Q: What does GGA-PBEsol give for ordered AlAs0.75P0.25 (No. 215)?
A: The m_e* is 0.30 mₑ.

Task: estimate the PBEsol+D3(BJ) result for Sr2F3Cl (No. 160).
Answer: m_e* 0.48 mₑ

Task: estimate the PW91 result for Bi2SSeTe (No. 160) (remark: doubtful: the gap is so narrow that the bands may be inverted).
Answer: m_e* 0.14 mₑ

Task: estimate the r²SCAN result for Sn3SiC4 (P-43m).
Answer: m_e* 0.59 mₑ